Ag2AuCu5 (Cmmm) / EAM (force field) (remark: doubtful: it relaxed to a cell whose proportions differ from the given one's by over 8%) / Au3Cu5–Ag3Cu5 mixing energy (Cmmm endmembers as reference): 4.466 meV/atom